Crystal, System, Theory, Remark, Result
gaseous Co(C2Me2)(CO)(NO), name: (2-butyne)(carbonyl)(nitrosyl)cobalt, ωB97X-D3(BJ), -, length of the shortest bond between central Co and ligand C 1.818 Å; maximum Co–C distance (central atom to ligand) 1.955 Å; distance between the cobalt and nitrogen atoms 1.685 Å; C-Co-C2Me2 angle 112 degrees; angle C-Co-N 115 °; C2Me2-Co-N angle 132 degrees
gaseous Co(EtCp)2, -, PBE0-D3(BJ), a ground state's spin is unsure, "d_min(Co-C), central atom to ligand 2.072 Å; maximum Co-C distance between the central atom and its ligands 2.134 Å; IAO atomic charge at the Co centre 0.92 e; central-atom Co charge from Bader charge analysis 0.74 e"
gaseous Co(iPrCp)2, -, PBE0-D3(BJ), a ground state's spin is unsure, "d_min(Co-C), central atom to ligand 2.072 Å; maximum Co-C distance between the central atom and its ligands 2.134 Å; IAO atomic charge at the Co centre 0.92 e; central-atom Co charge from Bader charge analysis 0.74 e"
gaseous Co(C2Me2)(CO)(NO)⁺, "doublet, cation of: (2-butyne)(carbonyl)(nitrosyl)cobalt", ωB97X-D3(BJ), -, length of the shortest bond between central Co and ligand C 1.977 Å; maximum Co–C distance (central atom to ligand) 2.122 Å; distance between the cobalt and nitrogen atoms 1.819 Å; C-Co-C2Me2 angle 129 degrees; angle C-Co-N 102 °; C2Me2-Co-N angle 128 degrees
gaseous Co(MeCp)H⁻, "triplet, anion of: hydrido(methylcyclopentadienyl)cobalt", ωB97X-D3(BJ), -, length of the shortest bond between central Co and ligand C 2.241 Å; maximum Co–C distance (central atom to ligand) 2.262 Å; distance from the cobalt centre to a ligand hydrogen atom 1.638 Å; H-Co-MeCp angle 179 degrees
gaseous Co(vtms)(CO)2(NO), vtms: vinyltrimethylsilane, PBE0-D3(BJ), -, "d_min(Co-C), central atom to ligand 1.784 Å; maximum Co-C distance between the central atom and its ligands 2.148 Å; Co-N bond length (central atom to ligand) 1.669 Å; IAO atomic charge at the Co centre 0.76 e; central-atom Co charge from Bader charge analysis 0.72 e"